With MACE-MPA-0 (machine-learned potential), we obtain for a Zr substitutional on Y (Zr_Y) in LaYOs₄ (F4̄3m, cubic) (site fraction 1/4) a substitution energy of 0.17 eV.
With r2SCAN, we obtain for CsKLi2Cd2O4 (Cm) (remark: doubtful: two programs disagree under PBEsol) a hole mass (harmonic mean over directions) of 2.216 m_e.
Calculations on Rb₂NiAs₂ (Cmcm, orthorhombic) with PBEsol yield a calculated gap between filled and empty levels of 0.149 eV.
Calculations on a neutral Ru vacancy (V_Ru) in RuRhPt₆ (P4/mmm, tetragonal) (32-atom supercell, referenced to the pure elements) with r2SCAN yield a formation energy of 0.32 eV.
With SevenNet-0 (machine-learned potential), we obtain for ZrNiPt₇ (Fmm2, orthorhombic) a formation energy of -0.45 eV per atom.
Calculations on Mn₂Co₄ZnIn (P4/mmm, tetragonal) with MACE-MPA-0 (machine-learned potential) yield a volume of 12.8 Å³ per atom.
Calculations on a neutral Fe vacancy (Vac_Fe) in FeVO₄ (Imma, orthorhombic) (24-atom host supercell) with mTASK (remark: doubtful: the moment doesn't fit the electron count, so bands are partly filled on this k-mesh) yield a calculated widest gap near the Fermi level of 0.798 eV and a calculated gap between filled and empty levels of 0.000 eV. Experiment gives undoped FeVO4 (phase I, P-1) a band gap of 2.1 eV.
Calculations on the (110) facet of Ti₃Cu (P4/mmm, tetragonal) (8.1 Å thick) with r²SCAN+rVV10 yield a calculated band gap of 0.00 eV.
Calculations on Ir₈AgPtCu₂ (Imm2, orthorhombic) with r²SCAN+SOC yield a density of states within about 0.4 eV of the Fermi level of 1.127 states/eV per atom and an energy of mixing from Ir4AgCu and Ir4PtCu in the Amm2 structure of -0.687 meV/atom.
With PBEsol+U+SOC, we obtain for CaEuFe₄Si₄ (Cmmm, orthorhombic) a magnetic moment of 0.89 μB per atom.
With HISS, we obtain for the (10-10) surface of PtNi2Al3 (P-3m1) (7.2 Å film) a work function of 4.57 eV.
Calculations on the (111) facet of Na₂PdH₆ (Fm3̄m, cubic) (12.5 Å thick) with r²SCAN+rVV10 yield an electron affinity of 2.53 eV.